Simulation summary

We ran HISS on a Si dangling bond (backed by three N) with added S near the interface of SiO2 on Si3N4 (2.0 Å deep in a-Si3N4, measured from interface 1) (remark: one site in one model; a lower structure may be missing; the passivant also bonds to other atoms; the same calculation in HSE06 missed its lab check) and found that its (+1/0) charge transition level above the a-Si3N4 VBM is 1.32 eV.